HfO₂(-111) (monoclinic, hydroxylated, 2.3 terminal OH nm⁻² + 2.3 bridging OH nm⁻²), surface Hf atom (bonded to 7 O, and to N of the adsorbate; 1.8 Å below the adsorbate-free surface's top heavy atom) beside intact adsorbed NH, surface coverage 0.76 nm⁻² | r²SCAN on r²SCAN+rVV10 geometries | Bader charge of Hf (ground state) 2.64 e | Bader charge of Hf (with the core hole, counting its charge) 2.76 e